Simulation summary

| Compound | Space group | Case | Method | Remark | Result |
|---|---|---|---|---|---|
| wurtzite GaN | P6_3mc | Ca substituting for Ga complexed with Al substituting for Ga, charge 0, spin 1/2, about C1 symmetry, nucleus: N with 3 Ga at 1.96 to 1.98 Å and 1 Ca at 2.26 Å, with the most spin | r²SCAN on HSE06 geometries | - | ¹⁴N quadrupole coupling constant e²qQ/h 2.62 MHz; N↑ − N↓ in the atom's Voronoi cell 0.626 electrons |
| wurtzite AlN | - | W substituting for Al, charge +1, spin 1, about C3v symmetry, nucleus: N with 4 Al at 1.86 to 1.90 Å, 4.23 Å from the atom with the most spin, mean of 6 alike | r²SCAN on HSE06 geometries | - | ¹⁴N quadrupole coupling constant e²qQ/h -0.10 MHz; N↑ − N↓ in the atom's Voronoi cell 0.002 electrons |
| zinc-blende BN | - | vacancy on the N sublattice complexed with O substituting for N, charge +1, spin 1/2, about Cs symmetry, nucleus: N with 4 B at 1.54 to 1.56 Å, 2.54 Å from the atom with the most spin, mean of 2 alike | r²SCAN on HSE06 geometries | this charge is never the stable one; the sign means little, as η is near 1 | ¹⁴N quadrupole coupling constant e²qQ/h -0.24 MHz |